| Crystal | Case | Method | Remark | E_rem, lowest value among the sites found, any ligands sourced from the surface [eV] |
|---|---|---|---|---|
| F adsorbed on clean Rh(100), coverage 20.9 nm⁻² | removal of one surface atom as RhF(g), 1.15 nm² cell | r2SCAN+rVV10 | not checked against measurements; a rebuilt layer, which a real surface needn't reach; an upper bound; its electronic state is in doubt; r2SCAN+rVV10's magnetism here may be an artefact | 5.58 |
| GaN(0001) (0.75 ML OH and 0.25 ML H2O filling the Ga top sites) + 1.0 HF adsorbed per nm² | removal of one surface atom as NH3(g), 1.05 nm² cell | r2SCAN+rVV10 | not checked against measurements; a rebuilt layer, which a real surface needn't reach; an upper bound; the polar slab has an unscreened field; the starting surface has a lower form | 1.27 |